Crystal & Symmetry & System & Theory & Result \\
\hline
barium tantalum oxide (Ba$_3$Ta$_4$O$_{12}$) & Im-3m & - & DFT (r2SCAN) & L* value 17; a* (CIELAB colour) 15; b* -22; chroma (C*$_{ab}$) 27 \\
strontium aluminum germanide (Sr$_3$Al$_2$Ge$_2$) & Immm & free holes & HSE06+SOC & Seebeck coefficient (1e+21 cm⁻³ doping, 300 K) -6 μV K⁻¹ \\